Computed values

r²SCAN, calibrated predicts that Rb₄FeCrO₈ in Pmn2₁ has a δIS(⁵⁷Fe) of -1.02 mm/s.